Simulation summary

Crystal & Space group & System & Functional & Density of states within about 0.2 eV of the Fermi level [states/eV per atom] \\
\hline
Hg$_{2}$MgS$_{3}$ & Immm & using the MgCd$_{2}$S$_{3}$ cell parameters & hybrid DFT (HSE06) & 0.112 \\